| Crystal | Symmetry | System | Theory | Remark | p contribution to the site's PAW-sphere spin magnetisation [electrons] |
|---|---|---|---|---|---|
| monoclinic zirconium(IV) oxide | P2$_1$/c, no. 14 | H$_{i}$-Sc$_{Zr}$ associate, charge +1, spin 1/2, about C1 symmetry, nucleus: O with 3 Zr at 2.02 to 2.24 Å, 2.77 Å from the atom with the most spin | hybrid DFT (HSE06) | a lower, rearranged state exists | 0.043 |
| wurtzite aluminium nitride | - | H$_{i}$-Ge$_{Al}$ associate, charge -1, spin 1/2, about Cs symmetry, nucleus: N with 3 Al at 1.85 to 1.89 Å and 1 Ge at 2.01 Å, 2.01 Å from the atom with the most spin, mean of 2 alike | hybrid DFT (HSE06) | this charge is never the stable one | 0.060 |
| α-aluminum(III) oxide | - | V$_{O}$-Hf$_{Al}$ associate, charge 0, spin 1/2, about C1 symmetry, nucleus: O with 4 Al at 1.85 to 2.02 Å, 3.27 Å from the atom with the most spin | hybrid DFT (HSE06) | - | 0.022 |
| HfO2 | Pca21 | Ta on Hf's site next to Zr on Hf's site, charge -1, spin 1, about C1 symmetry, nucleus: O with 1 Hf at 2.01 Å, 1 Zr at 2.08 Å and 1 Ta at 2.16 Å, 2.16 Å from the atom with the most spin | hybrid DFT (HSE06) | the electron may be partly the host's own | 0.003 |